Relaxed structures from a DFT study of CH3C(CH2)NH2 adsorbed on Al/Cu-terminated η2-CuAl(001) (axes b < c < a)

They can include metastable forms and reference structures, such as a clean host or a free molecule. Learned potentials proposed many of the starting structures, and made any amorphous part.

A slab (Al60C3Cu55H7N), relaxed in rev-vdW-DF2 with the first 80 atoms held:
126
Lattice="11.861 0 0 -5.7262 10.3872 0 0 0 27.5" pbc="T T F"
Al 3.222 1.439 6
Cu 5.719 1.651 6.026
Al -0.295 3.516 6
Cu 2.202 3.728 6.026
Al 8.048 5.594 6
Cu -1.315 5.806 6.026
Al 4.531 7.671 6
Cu 7.028 7.883 6.026
Al 1.013 9.749 6
Cu 3.511 9.961 6.026
Al 8.217 1.863 6.053
Al 4.699 3.94 6.053
Al 1.182 6.018 6.053
Al -2.335 8.095 6.053
Al 6.008 10.173 6.053
Cu 1.074 1.818 7.314
Cu 9.417 3.895 7.314
Cu 5.9 5.973 7.314
Cu 2.382 8.05 7.314
Cu -1.135 10.128 7.314
Cu 10.333 1.429 7.399
Cu 6.815 3.507 7.399
Cu 3.298 5.584 7.399
Cu -0.219 7.662 7.399
Cu -3.737 9.739 7.399
Al 5.745 1.694 8.638
Al 2.228 3.772 8.638
Al -1.29 5.849 8.638
Al 7.054 7.926 8.638
Al 3.536 10.004 8.638
Al 2.954 0.985 8.86
Al -0.563 3.063 8.86
Al 7.78 5.14 8.86
Al 4.263 7.217 8.86
Al 0.745 9.295 8.86
Al 0.163 0.276 9.083
Al 8.507 2.353 9.083
Al 4.989 4.431 9.083
Al 1.472 6.508 9.083
Al -2.046 8.586 9.083
Cu 7.436 0.541 10.321
Cu 3.919 2.618 10.321
Cu 0.401 4.696 10.321
Cu -3.116 6.773 10.321
Cu 5.227 8.851 10.321
Cu 4.834 0.152 10.406
Cu 1.317 2.229 10.406
Cu -2.201 4.307 10.406
Cu 6.143 6.384 10.406
Cu 2.625 8.462 10.406
Al 9.552 0.107 11.668
Cu 0.189 0.319 11.694
Al 2.686 0.531 11.72
Al 6.035 2.185 11.668
Cu 8.532 2.397 11.694
Al -0.832 2.608 11.72
Al 2.517 4.262 11.668
Cu 5.015 4.474 11.694
Al 7.512 4.686 11.72
Al -1 6.34 11.668
Cu 1.497 6.551 11.694
Al 3.995 6.763 11.72
Al -4.518 8.417 11.668
Cu -2.02 8.629 11.694
Al 0.477 8.841 11.72
Cu 7.404 0.486 12.982
Cu 3.886 2.564 12.982
Cu 0.369 4.641 12.982
Cu -3.148 6.718 12.982
Cu 5.195 8.796 12.982
Cu 4.802 0.097 13.067
Cu 1.284 2.175 13.067
Cu -2.233 4.252 13.067
Cu 6.111 6.33 13.067
Cu 2.593 8.407 13.067
Al 0.214 0.362 14.305
Al 8.557 2.44 14.305
Al 5.04 4.517 14.305
Al 1.523 6.595 14.305
Al -1.995 8.672 14.305
Al 5.797 1.764 14.536
Al 2.264 3.832 14.526
Al -1.254 5.926 14.533
Al 7.118 7.955 14.547
Al 3.51 10.044 14.596
Al 2.981 1.037 14.744
Al -0.533 3.112 14.74
Al 4.266 7.212 14.658
Al 7.838 5.176 14.766
Al 0.731 9.364 14.757
Cu 10.285 1.286 16.022
Cu 5.447 9.229 15.951
Cu -3.839 9.625 16.034
Cu 6.733 3.384 16.079
Cu 3.205 5.423 16.052
Cu -0.288 7.522 16.075
Cu 7.747 0.977 16.242
Cu 4.176 3.049 16.18
Cu 0.66 5.126 16.184
Cu -2.882 7.253 16.245
Al 8.931 3.075 17.108
Al 5.419 5.191 17.121
Al 1.939 7.268 17.108
Cu 4.352 7.361 17.098
Al -1.606 9.31 17.096
Cu 3.035 1.108 17.242
Cu -0.487 3.181 17.24
Al 1.937 3.272 17.25
Al 5.532 1.301 17.306
Cu 7.845 5.361 17.28
Al -1.527 5.458 17.299
Cu 0.907 9.458 17.261
Al 0.454 0.776 17.47
Al 6.782 7.743 17.47
Al 3.52 9.706 17.604
N 6.711 8.801 19.218
C 6.071 10.198 19.231
C 4.539 10.072 19.332
H -4.168 8.925 19.505
H 9.883 0.648 19.715
H 6.274 8.235 19.967
H 4.261 9.312 20.095
C 0.506 0.542 20.449
H 1.607 0.624 20.404
H 0.107 1.567 20.497
H 0.232 0.033 21.394

A slab (Al60C3Cu55H7N), relaxed in rev-vdW-DF2 with the first 80 atoms held:
126
Lattice="11.861 0 0 -5.7262 10.3872 0 0 0 27.5" pbc="T T F"
Al 3.222 1.439 6
Cu 5.719 1.651 6.026
Al -0.295 3.516 6
Cu 2.202 3.728 6.026
Al 8.048 5.594 6
Cu -1.315 5.806 6.026
Al 4.531 7.671 6
Cu 7.028 7.883 6.026
Al 1.013 9.749 6
Cu 3.511 9.961 6.026
Al 8.217 1.863 6.053
Al 4.699 3.94 6.053
Al 1.182 6.018 6.053
Al -2.335 8.095 6.053
Al 6.008 10.173 6.053
Cu 1.074 1.818 7.314
Cu 9.417 3.895 7.314
Cu 5.9 5.973 7.314
Cu 2.382 8.05 7.314
Cu -1.135 10.128 7.314
Cu 10.333 1.429 7.399
Cu 6.815 3.507 7.399
Cu 3.298 5.584 7.399
Cu -0.219 7.662 7.399
Cu -3.737 9.739 7.399
Al 5.745 1.694 8.638
Al 2.228 3.772 8.638
Al -1.29 5.849 8.638
Al 7.054 7.926 8.638
Al 3.536 10.004 8.638
Al 2.954 0.985 8.86
Al -0.563 3.063 8.86
Al 7.78 5.14 8.86
Al 4.263 7.217 8.86
Al 0.745 9.295 8.86
Al 0.163 0.276 9.083
Al 8.507 2.353 9.083
Al 4.989 4.431 9.083
Al 1.472 6.508 9.083
Al -2.046 8.586 9.083
Cu 7.436 0.541 10.321
Cu 3.919 2.618 10.321
Cu 0.401 4.696 10.321
Cu -3.116 6.773 10.321
Cu 5.227 8.851 10.321
Cu 4.834 0.152 10.406
Cu 1.317 2.229 10.406
Cu -2.201 4.307 10.406
Cu 6.143 6.384 10.406
Cu 2.625 8.462 10.406
Al 9.552 0.107 11.668
Cu 0.189 0.319 11.694
Al 2.686 0.531 11.72
Al 6.035 2.185 11.668
Cu 8.532 2.397 11.694
Al -0.832 2.608 11.72
Al 2.517 4.262 11.668
Cu 5.015 4.474 11.694
Al 7.512 4.686 11.72
Al -1 6.34 11.668
Cu 1.497 6.551 11.694
Al 3.995 6.763 11.72
Al -4.518 8.417 11.668
Cu -2.02 8.629 11.694
Al 0.477 8.841 11.72
Cu 7.404 0.486 12.982
Cu 3.886 2.564 12.982
Cu 0.369 4.641 12.982
Cu -3.148 6.718 12.982
Cu 5.195 8.796 12.982
Cu 4.802 0.097 13.067
Cu 1.284 2.175 13.067
Cu -2.233 4.252 13.067
Cu 6.111 6.33 13.067
Cu 2.593 8.407 13.067
Al 0.214 0.362 14.305
Al 8.557 2.44 14.305
Al 5.04 4.517 14.305
Al 1.523 6.595 14.305
Al -1.995 8.672 14.305
Al 5.804 1.76 14.53
Al 2.259 3.825 14.519
Al -1.258 5.934 14.538
Al 4.258 7.204 14.625
Al 7.114 7.928 14.595
Al 3.504 10.052 14.595
Al 2.982 1.026 14.745
Al -0.538 3.108 14.721
Al 7.851 5.168 14.767
Al 0.743 9.376 14.78
Cu 5.455 9.23 15.932
Cu 10.277 1.296 16.029
Cu 3.189 5.409 16.042
Cu 6.741 3.371 16.072
Cu -0.295 7.543 16.082
Cu -3.848 9.621 16.083
Cu 4.179 3.045 16.164
Cu 0.65 5.154 16.167
Cu 7.777 0.978 16.3
Cu -2.892 7.279 16.285
Cu 4.32 7.343 17.018
Al 8.931 3.1 17.118
Al 5.425 5.19 17.081
Al 1.925 7.262 17.121
Al -1.6 9.323 17.127
Cu 3.035 1.13 17.249
Cu -0.492 3.241 17.197
Al 0.498 0.878 17.33
Al 5.536 1.305 17.303
Al 1.951 3.321 17.252
Cu 7.829 5.375 17.274
Al -1.541 5.489 17.31
Cu 0.935 9.463 17.301
Al 6.754 7.775 17.603
Al 3.614 9.682 17.62
N -0.26 0.518 19.165
C 5.91 8.491 19.345
C 4.964 9.709 19.301
H 11.072 1.381 19.36
H 5.338 7.618 19.709
H 0.479 0.465 19.888
H 6.686 8.675 20.123
H 9.275 0.369 20.611
C 4.173 9.845 20.602
H 3.498 8.986 20.731
H 4.843 9.877 21.485
